With DFT-PBEsol, we obtain for AgCuZnSiTe4 [I-4] a second-order elastic constant C44 of 28.93 GPa, a Hill-averaged Poisson ratio of 0.329, a longitudinal sound velocity vl (polycrystalline) of 3.756 km s⁻¹, a vt (polycrystal) of 1.896 km s⁻¹ and a Debye temperature from elastic constants of 209.8 K.
With PET-OMAD-S (machine-learned potential), we obtain for ordered Ga0.25Al0.75Sb [P-4m2] a second-order elastic constant C44 of 37.04 GPa, a Hill-averaged Poisson ratio of 0.250, an empirically predicted hardness HV of 4.294 GPa, a longitudinal sound velocity vl (polycrystalline) of 4.323 km s⁻¹, a vt (polycrystal) of 2.495 km s⁻¹ and a Debye temperature from elastic constants of 268.5 K.
With PET-MAD-S 1.6 (machine-learned potential), we obtain for BaMgAg [I4/mmm] a second-order elastic constant C44 of 16.93 GPa, a Hill-averaged Poisson ratio of 0.301, a longitudinal sound velocity vl (polycrystalline) of 3.009 km s⁻¹, a vt (polycrystal) of 1.606 km s⁻¹ and a Debye temperature from elastic constants of 169.8 K.
Calculations on CdGa2GeAs4 [I-42m] with MACE-MPA-0 (machine-learned potential) yield a second-order elastic constant C44 of 31.77 GPa, a Hill-averaged Poisson ratio of 0.322, a longitudinal sound velocity vl (polycrystalline) of 4.043 km s⁻¹, a vt (polycrystal) of 2.074 km s⁻¹ and a Debye temperature from elastic constants of 236.3 K.
Calculations on HfZrAuAg [P4mm] with PET-MAD-S 1.6 (machine-learned potential) yield a second-order elastic constant C44 of 76.70 GPa, a Hill-averaged Poisson ratio of 0.298, a longitudinal sound velocity vl (polycrystalline) of 3.935 km s⁻¹, a vt (polycrystal) of 2.111 km s⁻¹ and a Debye temperature from elastic constants of 260.1 K.
Calculations on Zr3MoPt2 [P4/mmm] with PET-OMat-S (machine-learned potential) yield a second-order elastic constant C44 of 37.30 GPa, a Hill-averaged Poisson ratio of 0.371, a longitudinal sound velocity vl (polycrystalline) of 4.345 km s⁻¹, a vt (polycrystal) of 1.970 km s⁻¹ and a Debye temperature from elastic constants of 249.1 K.
Calculations on CdPbBi2 [I-42d] with PET-OMAD-S (machine-learned potential) yield a second-order elastic constant C44 of 13.02 GPa, a highest zone-center phonon frequency of the computed cell of 135.7 cm-1, a Hill-averaged Poisson ratio of 0.387, a longitudinal sound velocity vl (polycrystalline) of 2.403 km s⁻¹, a vt (polycrystal) of 1.031 km s⁻¹ and a Debye temperature from elastic constants of 102.3 K.
Calculations on HgZn5S6 [P3m1] with Stillinger-Weber (force field) yield a second-order elastic constant C44 of 20.98 GPa, a Hill-averaged Poisson ratio of 0.367, a longitudinal sound velocity vl (polycrystalline) of 4.744 km s⁻¹, a vt (polycrystal) of 2.176 km s⁻¹ and a Debye temperature from elastic constants of 266.2 K.
With MACE-MPA-0 (machine-learned potential), we obtain for Ba3Lu4O9 [R-3] a second-order elastic constant C44 of 43.94 GPa, a Hill-averaged Poisson ratio of 0.284, a longitudinal sound velocity vl (polycrystalline) of 4.849 km s⁻¹, a vt (polycrystal) of 2.663 km s⁻¹ and a Debye temperature from elastic constants of 347.9 K.
Calculations on ZrSi4C5 [P3m1] with SevenNet-0 (machine-learned potential) yield a second-order elastic constant C44 of 37.57 GPa, a Hill-averaged Poisson ratio of 0.337, a longitudinal sound velocity vl (polycrystalline) of 8.881 km s⁻¹, a vt (polycrystal) of 4.404 km s⁻¹ and a Debye temperature from elastic constants of 650.7 K.
With MACE-MPA-0 (machine-learned potential), we obtain for Ti4V4C3N [I4mm] a second-order elastic constant C44 of 117.6 GPa, a Hill-averaged Poisson ratio of 0.267, a longitudinal sound velocity vl (polycrystalline) of 8.667 km s⁻¹, a vt (polycrystal) of 4.890 km s⁻¹ and a Debye temperature from elastic constants of 718.8 K.
Calculations on KRbS [P4_2/mmc] with PET-OMAD-S (machine-learned potential) yield a second-order elastic constant C44 of 7.08 GPa, a Hill-averaged Poisson ratio of 0.306, a longitudinal sound velocity vl (polycrystalline) of 3.527 km s⁻¹, a vt (polycrystal) of 1.865 km s⁻¹ and a Debye temperature from elastic constants of 188.9 K.
With PET-MAD-S 1.6 (machine-learned potential), we obtain for Rh2CuAl3 [P3m1] a second-order elastic constant C44 of 64.82 GPa, a Hill-averaged Poisson ratio of 0.280, a longitudinal sound velocity vl (polycrystalline) of 5.726 km s⁻¹, a vt (polycrystal) of 3.164 km s⁻¹ and a Debye temperature from elastic constants of 435.6 K.
Calculations on ZnLaSn [I4/mmm] with DFT-PBEsol yield a second-order elastic constant C44 of 20.70 GPa, a Drude plasma energy ħω_p averaged over directions of 2.982 eV, an ab-plane unscreened plasma frequency of 3.247 eV, a c-axis Drude plasma frequency of 2.363 eV, a ρ0λ averaged over transport directions of 23.36 10⁻¹⁶ Ω m² and an in-plane ρλ product of 21.64 10⁻¹⁶ Ω m².
With DFT-PBEsol, we obtain for CaAl2Se4 [I-42m] a second-order elastic constant C44 of -2.18 GPa.
Calculations on GaAl3BSb5 [R3m] with SevenNet-l3i5 (machine-learned potential) yield a second-order elastic constant C44 of 17.26 GPa, a Hill-averaged Poisson ratio of 0.343, an empirically predicted hardness HV of 2.974 GPa, a longitudinal sound velocity vl (polycrystalline) of 4.209 km s⁻¹, a vt (polycrystal) of 2.059 km s⁻¹ and a Debye temperature from elastic constants of 228.0 K.
With PET-OMAD-S (machine-learned potential), we obtain for HfMoCN [P31m] a second-order elastic constant C44 of 152.6 GPa, a Hill-averaged Poisson ratio of 0.297, a longitudinal sound velocity vl (polycrystalline) of 6.318 km s⁻¹, a vt (polycrystal) of 3.397 km s⁻¹ and a Debye temperature from elastic constants of 497.6 K.
With DFT-PBEsol, we obtain for VZn3 [Pm-3m] a second-order elastic constant C44 of 100.6 GPa, a Hill-averaged Poisson ratio of 0.267, a longitudinal sound velocity vl (polycrystalline) of 5.564 km s⁻¹, a vt (polycrystal) of 3.139 km s⁻¹ and a Debye temperature from elastic constants of 439.5 K.
With PET-MAD-S 1.6 (machine-learned potential), we obtain for Nb5In [P4/mmm] a second-order elastic constant C44 of 21.46 GPa, a Hill-averaged Poisson ratio of 0.392, a longitudinal sound velocity vl (polycrystalline) of 4.429 km s⁻¹, a vt (polycrystal) of 1.867 km s⁻¹ and a Debye temperature from elastic constants of 236.5 K.
With DFT-PBEsol, we obtain for RuIrGe2 [P4/mmm] a second-order elastic constant C44 of 74.65 GPa, a Drude plasma energy ħω_p averaged over directions of 6.465 eV, an ab-plane unscreened plasma frequency of 6.506 eV, a c-axis Drude plasma frequency of 6.381 eV, a ρ0λ averaged over transport directions of 8.880 10⁻¹⁶ Ω m² and an in-plane ρλ product of 8.314 10⁻¹⁶ Ω m².
Calculations on PtPdNi4 [F-43m] with DFT-r2SCAN yield a second-order elastic constant C44 of 18.18 GPa, a maximum site-projected spin moment of 0.796 μB, a Hill-averaged Poisson ratio of 0.435, a longitudinal sound velocity vl (polycrystalline) of 4.537 km s⁻¹, a vt (polycrystal) of 1.534 km s⁻¹ and a Debye temperature from elastic constants of 226.3 K.
With PET-OMat-S (machine-learned potential), we obtain for TiCu4Al3 [P4/mmm] a second-order elastic constant C44 of 86.56 GPa, a Hill-averaged Poisson ratio of 0.314, a longitudinal sound velocity vl (polycrystalline) of 5.771 km s⁻¹, a vt (polycrystal) of 3.006 km s⁻¹ and a Debye temperature from elastic constants of 420.5 K.
Calculations on Na2ZnGeTe4 [I-4] with DFT-PBEsol yield a second-order elastic constant C44 of 9.95 GPa.
Calculations on SrZn2Al2 [P4/mmm] with MACE-MPA-0 (machine-learned potential) yield a second-order elastic constant C44 of 44.18 GPa, a Hill-averaged Poisson ratio of 0.231, a longitudinal sound velocity vl (polycrystalline) of 4.803 km s⁻¹, a vt (polycrystal) of 2.842 km s⁻¹ and a Debye temperature from elastic constants of 340.2 K.
Calculations on CaRhO6I [P312] with MACE-MPA-0+D3(BJ) (machine-learned potential) yield a second-order elastic constant C44 of 42.48 GPa, a Hill-averaged Poisson ratio of 0.281, a longitudinal sound velocity vl (polycrystalline) of 5.522 km s⁻¹, a vt (polycrystal) of 3.050 km s⁻¹ and a Debye temperature from elastic constants of 428.0 K.
With MACE-MPA-0 (machine-learned potential), we obtain for Ta2Nb3Mn [R-3m] a second-order elastic constant C44 of 44.67 GPa, a Hill-averaged Poisson ratio of 0.368, a longitudinal sound velocity vl (polycrystalline) of 4.804 km s⁻¹, a vt (polycrystal) of 2.194 km s⁻¹ and a Debye temperature from elastic constants of 283.9 K.
Calculations on CaY2SbN [P4/mmm] with PET-MAD-S 1.6 (machine-learned potential) yield a second-order elastic constant C44 of 37.82 GPa, a Hill-averaged Poisson ratio of 0.267, a longitudinal sound velocity vl (polycrystalline) of 4.892 km s⁻¹, a vt (polycrystal) of 2.757 km s⁻¹ and a Debye temperature from elastic constants of 324.3 K.
Calculations on K2NaTa3O9 [P-3m1] with MACE-MPA-0+D3(BJ) (machine-learned potential) yield a second-order elastic constant C44 of 136.2 GPa, a Hill-averaged Poisson ratio of 0.249, a longitudinal sound velocity vl (polycrystalline) of 6.980 km s⁻¹, a vt (polycrystal) of 4.035 km s⁻¹ and a Debye temperature from elastic constants of 570.9 K.
With MACE-MPA-0 (machine-learned potential), we obtain for Ta2Ti3CN4 [P3m1] a second-order elastic constant C44 of 22.04 GPa, a Hill-averaged Poisson ratio of 0.370, a longitudinal sound velocity vl (polycrystalline) of 6.862 km s⁻¹, a vt (polycrystal) of 3.112 km s⁻¹ and a Debye temperature from elastic constants of 477.7 K.
Calculations on SrPdNi4 [P-6m2] with PET-OMat-S (machine-learned potential) yield a second-order elastic constant C44 of 57.86 GPa, a Hill-averaged Poisson ratio of 0.295, a longitudinal sound velocity vl (polycrystalline) of 4.801 km s⁻¹, a vt (polycrystal) of 2.587 km s⁻¹ and a Debye temperature from elastic constants of 345.4 K.
Calculations on InGa5As5Sb [P3m1] with PET-OMat-S (machine-learned potential) yield a second-order elastic constant C44 of 27.03 GPa, a Hill-averaged Poisson ratio of 0.252, an empirically predicted hardness HV of 4.791 GPa, a longitudinal sound velocity vl (polycrystalline) of 4.313 km s⁻¹, a vt (polycrystal) of 2.484 km s⁻¹ and a Debye temperature from elastic constants of 277.8 K.
With MACE-MPA-0 (machine-learned potential), we obtain for Ca2SeH2 [I4/mmm] a second-order elastic constant C44 of 25.53 GPa, a Hill-averaged Poisson ratio of 0.236, a longitudinal sound velocity vl (polycrystalline) of 5.486 km s⁻¹, a vt (polycrystal) of 3.225 km s⁻¹ and a Debye temperature from elastic constants of 415.6 K.